Computed values

r²SCAN run on beta-gallium(III) oxide (C2/m, monoclinic), Al–Ca defect pair (AlGa–CaGa), charge -1, on the Ga site with 6 O at 1.94 to 2.07 Å, atom: Ca with 6 O at 2.16 to 2.32 Å, part of the defect finished: ground-state Bader charge of Ca = 1.55 e
r²SCAN run on Ru-Ti compound RuTi (Pm-3m, cubic), vacancy-mediated migration of Ca, on the Ti sublattice, in a pair with one Ti vacancy finished: Bader charge on Ca in the most stable configuration = 1.15 e, magnetic moment of the calcium atom in the minimum-energy configuration = 0 μB, defect relaxation volume in the ground state = 2.1 Å^3, closest Ca-Ru contact in the lowest-energy structure = 2.70 Å, closest Ca-Ti contact in the lowest-energy structure = 3.09 Å
r²SCAN run on Os-Al compound OsAl (Pm-3m, cubic), vacancy-mediated migration of Ca, on the Os sublattice, in a pair with one Os vacancy finished: net Bader charge of the Ca atom in the transition state = 1.14 e, Ca magnetic moment at the saddle point = 0 μB, defect relaxation volume in the saddle-point configuration = 14.3 Å^3, minimum Ca-Al distance at the transition state = 2.71 Å, minimum Ca-Os distance at the transition state = 2.96 Å
r²SCAN run on Ta4N5 (I4/m), interstitial Ca finished: q_Bader(Ca) = 1.28 e, local magnetic moment on Ca = 0 μB, Ω_rel = 10.2 Å^3, d_min(Ca-N) = 2.26 Å
r2SCAN+rVV10 run on one calcium atom on an unsupported 1H-phase MoTe2 monolayer with one tellurium vacancy on the upper side, at the site where it settles coming from above finished: QTAIM charge of Ca = 1.40 e, μ_Ca (Hirshfeld) = 0.15 μB, total spin moment of the cell = 2 μB, shortest Ca–Mo interatomic distance = 3.14 Å
r²SCAN run on rhenium (Re) (P63/mmc, hexagonal), vacancy-mediated migration of Ca, on the Re sublattice, in a pair with one Re vacancy finished: net Bader charge of the Ca atom in the transition state = 1.15 e, Ca magnetic moment at the saddle point = 0 μB, defect relaxation volume in the saddle-point configuration = 4.9 Å^3, minimum Ca-Re distance at the transition state = 2.72 Å
r²SCAN run on HfN (Fm-3m), Ca on Hf's site finished: q_Bader(Ca) = 1.32 e, local magnetic moment on Ca = 0 μB, Ω_rel = 3.4 Å^3, d_min(Ca-N) = 2.34 Å